Computed values

a free-standing (011) film of 12 cation layers cut from polar orthorhombic (Pca21) ZrO2 (polar axis c, with 1 × (OH⁻ added on the positive face and H⁺ added on the negative face) per 38 Å² cell) was studied in PBEsol on r²SCAN+rVV10 geometries (remark: not checked against measurements; the bare film is only metastable), where its adsorption energy ΔE_ads of H2O on the bare slab, normalized per pair of surface charges added (negative if stabilizing) equals -3.497 eV. an unsupported 6-cation-layer Hf0.5Zr0.5O2 (001) slab cleaved from the tetragonal P42/nmc phase (Miller indices referred to a 3.6 × 3.6 × 5.2 Å cell, alternating Hf and Zr planes, 2 NH3 adsorbed per 26 Å² cell on each surface) was studied in HSE06 on r²SCAN+rVV10 geometries (remark: not checked against measurements; the bare film is only metastable; it may have no barrier to the lower form; only metastable), where its reaction energy per NH3 taken up by the bare film (negative if exothermic) equals -0.528 eV. an unsupported 12-cation-layer (011) slab cleaved from ferroelectric o-HfO2 (Pca21) (polar axis [001], adsorbed species: OH⁻ (positive face) and H⁺ (negative face), 1 each per 37 Å²) was studied in one-shot HSE06 on r²SCAN+rVV10 orbitals and geometries (remark: not checked against measurements; the bare film is only metastable), where its adsorption energy ΔE_ads of H2O on the bare slab, normalized per pair of surface charges added (negative if stabilizing) equals -3.414 eV.